Hf₂ZrSnO₈ in Pmm2, #25 by PBEsol => calculated bandgap energy 2.38 eV
La₂MnFeO₆ in R-3, #148, +2% axial strain along [0001] at fixed cross-section by PBEsol (remark: not the ground state) => DOS within ~0.2 eV of EF 0.290 states/eV per atom, spin polarization near EF -99.98 %, largest local spin magnetic moment μ_spin 3.609 μB, strain energy per atom 3.646 meV/atom, uniaxial normal stress (compression negative) 5.289 GPa
KNbO3 in P4mm by WC (remark: doubtful) => hole effective mass mh* harmonically averaged over directions 1.458 m_0
Na2WO4 in Fd-3m, +2.4% biaxial strain in the (001) plane by PBE => calculated minimum direct band gap 4.778 eV
hcp Mg, -3.6% biaxial strain parallel to (11-20) by PBEsol => lattice constant a 3.116 angstrom, unit cell dimension c 4.985 angstrom, crystallographic density Dx 1.858 g/cm3, mean NN distance 3.085 angstrom, minimum distance from Mg to its nearest neighbors 3.085 angstrom, longest Mg–neighbour distance in the first coordination sphere 3.294 angstrom [observed: unstrained Mg (P63/mmc): density 1.74 g/cm³ (cast); unstrained Mg (hcp, P63/mmc): a = 3.209, c = 5.209 Å (300 K)]
PdPt₂ in P-3m1, #164 by PBEsol => cell volume per atom 14.8 Å³ per atom
GaSbSe₃, free-standing 2D crystal by RPBE (remark: doubtful) => ionization energy 5.09 eV
BaZnVO₄ in I4mm, #107, at a pressure of 10 GPa by rev-vdW-DF2 => DOS within ~0.2 eV of EF 0.371 states/eV per atom
SeS₂ in C2, #5, +1% biaxial strain parallel to (010) by LDA => cell volume per atom 21.3 Å³ per atom
In₂AsSb in P-4m2, #115 by PET-OMAD-S+D3(BJ) (machine-learned potential) => cell volume per atom 30.3 Å³ per atom
AgCuAs₂S₂ in Pmc2₁, #26, ε_[100] = +0.8%, uniaxial by PBEsol => cell volume per atom 20.8 Å³ per atom
Sr₂TiNbO₆ in P4/mmm, #123 by SevenNet-0 (machine-learned potential) => cell volume per atom 13.0 Å³ per atom
MnS in R-3m, #166, +3.6% (0001) biaxial strain, out-of-plane dimension fixed by PBEsol => mean NN distance 2.581 angstrom, minimum distance from S to its nearest neighbors 2.581 angstrom, longest S–neighbour distance in the first coordination sphere 2.581 angstrom
Ag2Cu7Sn2In in P3m1 by WC => DOS within ~0.4 eV of EF 0.232 states/eV per atom
LaOs₄Bi₁₂ in Im-3, #204 by PBE => crystallographic density Dx 11.91 g/cm3, mean NN distance 2.796 angstrom, lattice constant a 9.832 angstrom, mean bond length between the Bi site and its 4 nearest neighbours 2.970 angstrom
Ta5C6 in P63/mcm by PET-OMat-S (machine-learned potential) => second-order elastic constant C44 127.3 GPa